## AgGaS2 (P3m1), -1.5% uniaxial strain along [11-20]
r²SCAN results
remark: doubtful: the cells may differ in a second way, such as a distortion that only some of them made, so their differences needn't come from the stated change
CBM effective mass: 0.36 m_0

## intermetallic RuMo$_{3}$ (#11), under an applied pressure of 3 GPa
CHGNet 0.3.0 (machine-learned potential) results
remark: doubtful: it relaxed to a cell whose proportions differ from the given one's by over 8%
cell volume per atom: 15.3 Å3/atom

## cesium zinc phosphide CsZnP (#187)
PET-MAD-S 1.6 (machine-learned potential) results
lowest q = 0 optical phonon frequency ν$_{opt}$ (minus sign if imaginary): 70.76 cm^-1

## palladium nickel antimonide Pd$_{2}$NiSb$_{4}$ (#166)
r²SCAN results
crystal density: 8.540 g cm⁻³
average nearest-neighbor distance ⟨d$_{NN}$⟩: 2.676 Å
lattice parameter a: 4.271 Å
c: 28.02 Å
average first-shell bond length around the Sb site: 2.863 Å